{"formula": "Ag3TeS", "sg": "No. 2", "xc": "DFT (r2SCAN)", "calculated band gap [eV]": 0.0}
{"formula": "Ta2Nb", "sg": "No. 164", "xc": "DFT (r2SCAN)", "calculated band gap [eV]": 0.0}
{"formula": "K2Si4O9", "sg": "No. 176", "xc": "hybrid DFT (HSE06)", "calculated band gap [eV]": 6.6}
{"formula": "La2MgPdO6", "sg": "No. 14", "xc": "hybrid DFT (HSE06)", "calculated band gap [eV]": 3.5}
{"formula": "TmIn3Al8P12", "sg": "No. 1", "xc": "DFT (r2SCAN)", "remark": "4f levels left out", "calculated band gap [eV]": 2.0}
{"formula": "SbB3O6", "sg": "C2", "xc": "HSE06 with spin-orbit coupling", "calculated band gap [eV]": 5.3}
{"formula": "KCuTe2", "sg": "No. 14", "xc": "hybrid DFT (HSE06)", "calculated band gap [eV]": 1.4}
{"formula": "AgCuZnSiTe4", "sg": "No. 82", "xc": "hybrid DFT (HSE06)", "calculated band gap [eV]": 1.0}